Simulation summary

| formula | system | theory | remark | core-level Ti 2p3/2 binding-energy shift (relative to the substrate's own line) [eV] |
|---|---|---|---|---|
| pristine (101) facet of anatase TiO2 | surface Ti atom (bonded to 5 O and H, and to C of the adsorbate; 0.7 Å below the adsorbate-free surface's top heavy atom) beside intact adsorbed AlEt3, surface coverage 0.86 nm⁻² | HSE06 ΔSCF on r²SCAN+rVV10 geometries | its lab check passed, but had no case like this; at best metastable, as a reacted form is lower; less sure, as electrons probably drifted into a level that the hole pulls down; less sure for a transition metal in a compound | -0.33 |